DFT results

Formula & Symmetry & Functional & Result \\
\hline
La$_3$VO$_5$(OH)$_3$ & P2$_1$/m & r2SCAN+U & vanadium site moment 0.72 Bohr magnetons \\
strontium aluminum silicide (Sr$_2$AlSi) & Amm2 & r²SCAN & G 29.0 GPa; elastic modulus (E) 69.5 GPa; Poisson's ratio 0.20; density ρ 3.13 g/cm3; modulus of hydrostatic compression 38.0 GPa; universal anisotropy index A^U 0.23 \\
C$_{11}$H$_9$F$_2$NO$_2$ & P$\bar{1}$ & r2SCAN+rVV10 & elastic constant C$_{44}$ 9.5 GPa; elastic constant C$_{55}$ 8.2 GPa; elastic constant C$_{66}$ 9.0 GPa; elastic constant C$_{14}$ 0.2 GPa; elastic constant C$_{15}$ 2.5 GPa; elastic constant C$_{16}$ 4.1 GPa \\
Cr$_3$Sb(PO$_4$)$_4$ & Pm & r2SCAN+U & ΔE$_{hull}$ 91 meV atom⁻¹; density ρ 3.96 g/cm3; ΔH$_f$ (incl. SOC) -2.290 eV atom⁻¹ \\